Simulation summary

trigonal In₂GaP₂Bi (space group P3m1) ((0001) plane strained biaxially by -0.5%) was studied in DFT-PBEsol, where its calculated E_g equals 0.00 eV. trigonal ScGaP₂ (space group P3m1) was studied in PW91, where its calculated E_g equals 1.04 eV. trigonal Ga₃Al₃P₅As (space group P3m1) ((0001) plane strained biaxially by +0.5%) was studied in RPBE, where its calculated E_g equals 1.30 eV. Within DFT-PBEsol, orthorhombic TiTaAl₄ (space group Imma) ((100) plane strained biaxially by +0.8%) is found to have a calculated E_g of 0.00 eV. Within DFT (LDA), tetragonal Cu₄TiS₄ (space group I4̄2m) is found to have a calculated E_g of 1.40 eV. tetragonal YPb₂TaO₆ (space group P4/mmm) was studied in HSE06@PBE, where its calculated E_g equals 3.22 eV. trigonal Cd₅ZnS₅Se (space group P31m) was studied in DFT-PBEsol, where its calculated E_g equals 1.03 eV. hexagonal K₃Cl₂I (space group P6̄m2) was studied in GW (G0W0 from PBE), where its calculated E_g equals 5.66 eV.